When O substituting for N (site 1 of 3) in Ti6CN5 [P-1] (1 in 10) is calculated with LDA, the density of states within about 0.4 eV of the Fermi energy is 0.404 states/eV per atom. We ran LDA on ordered Hf₀.₇₅Ti₀.₂₅Te₂ [No. 10] (remark: doubtful: the average over energy may be far from the value at the Fermi level itself, and can even change the other way) and found that its density of states within about 0.4 eV of the Fermi energy is 0.351 states/eV per atom. When tr6-CaSi₂ is calculated with PBEsol, the density of states within about 0.4 eV of the Fermi energy is 0.187 states/eV per atom. We ran r2SCAN+rVV10 on Zr_V (5-fold site) in BiVC₂ [No. 156] (Zr doping level: 12.5%) and found that its density of states within about 0.4 eV of the Fermi energy is 0.428 states/eV per atom.